Computed values

compound; space group; system; theory; remark; result; experimental value
hexagonal V2STe2; #187; non-spin-polarized; DFT (PBEsol); -; "DOS within ~0.4 eV of EF 1.032 states/eV per atom; total energy referenced to the ferromagnetically initialised calculation 65.57 meV per V atom"; -
tetragonal ordered Hf0.5Zr0.5O2; #115; -; PET-OMat-S (machine-learned potential); -; volume per atom 11.4 Å3/atom; -
tetragonal SrPbNb2O6; #121; -; r2SCAN meta-GGA; -; DOS within ~0.2 eV of EF 0.336 states/eV per atom; -
orthorhombic Cd2HgS2Se; #44; -; DFT (PBEsol); -; K0 58 GPa; -
tetragonal CuSbF2I2; #99; -; PBE+D3(BJ); -; volume per atom 22.4 Å3/atom; -
orthorhombic MgAg; #63; -; TPSS; -; theoretical VBM–CBM gap 0.00 eV; MgAg (Pm-3m): band gap 0 eV (metallic, no gap)
zirconium ditelluride; -; 2D sheet; LDA (VWN); -; DOS within ~0.2 eV of EF 0.343 states/eV per atom; -
Sr2ScNbO6; C2/c; -; vdW-DF-cx; doubtful: it includes the strain energy of another functional's geometry; ΔHf -3.47 eV/atom; -